Computed values

| compound | symmetry | system | method | result |
|---|---|---|---|---|
| MgAgZn2 | Fm-3m | - | LDA | D(E) averaged from about 0.2 eV below to about 0.2 eV above E_F 0.244 states/eV per atom; ⟨v_F⟩ 12.68 10⁵ m/s |
| ordered Zr₀.₅Ti₀.₅N | P4/mmm | - | r²SCAN | D(E) averaged from about 0.2 eV below to about 0.2 eV above E_F 0.402 states/eV per atom; ⟨v_F⟩ 7.551 10⁵ m/s |
| ordered Ta₀.₅Nb₀.₅C | P-6m2 | biaxially strained by -0.8% in the (0001) plane | GGA-PBE | D(E) averaged from about 0.2 eV below to about 0.2 eV above E_F 0.427 states/eV per atom; ⟨v_F⟩ 6.163 10⁵ m/s; strain energy 3.017 meV per atom; average in-plane normal stress (+ tensile, − compressive) -4.642 GPa |
| BaPdCdGa₂ | P4/nmm | - | rev-vdW-DF2 | D(E) averaged from about 0.2 eV below to about 0.2 eV above E_F 0.653 states/eV per atom |